Calculated properties

We ran DFT-r2SCAN on the (110) surface of CaAu2Cd (space group Fm-3m) (9.7 Å film) and found that its theoretical energy band gap is 0.00 eV.

When a (11-20) slab of BiBe₂I (space group P3m1, #156) (10.3 Å film) is calculated with DFT-r2SCAN (remark: doubtful: the cells may differ in a second way, such as a distortion that only some of them made, so their differences needn't come from the stated change), the theoretical energy band gap is 1.48 eV.

When CoCl3 (space group P63/mcm) is calculated with GW (G0W0@PBE), the theoretical energy band gap is 1.84 eV.

When a (110) slab of beta′-AlNi₂Ti (4.2 Å film) is calculated with DFT (LDA), the theoretical energy band gap is 0.00 eV. Experiment gives bulk AlNi2Ti (Heusler, Fm-3m) a band gap of 0 eV (a metal, no gap).

When the (11-20) surface of GaAlNP (space group P3m1) (5.3 Å film) is calculated with DFT-PBEsol, the theoretical energy band gap is 1.01 eV.

We ran AM05 on a (110) slab of SiSe₂ (space group I-42d, #122) (10.0 Å film) and found that its theoretical energy band gap is 1.94 eV. In experiments on bulk SiSe2 (phase not stated), the band gap is 2.4 eV.

When a (001)-cut slab of KI (about 10 Å thick, with Na for the outermost K) is calculated with DFT-HSE06, the theoretical energy band gap is 4.49 eV.

When a (100) slab of SnSi₃ (space group Pmn2₁, #31) (10.1 Å film, hydrogen-capped) is calculated with DFT-r2SCAN, the theoretical energy band gap is 1.21 eV.

We ran DFT-PBE on Cu₃Ag₂Cl₄Br (space group R3m, #160) (remark: doubtful: the gap is so narrow that the bands may be crossed or inverted) and found that its theoretical energy band gap is 0.14 eV.

We ran HSE06@PBE on a two-dimensional structure of MoSeTe (space group P3m1, #156) (1 layer) and found that its theoretical energy band gap is 1.84 eV.

When a (010) slab of AlGa₂In₂P₅ (space group Cm, #8) (4.0 Å film) is calculated with HSE06@PBE, the theoretical energy band gap is 2.63 eV.

We ran r2SCAN+rVV10 on SnHfGe₂O₈ (space group I-4, #82) and found that its theoretical energy band gap is 3.14 eV.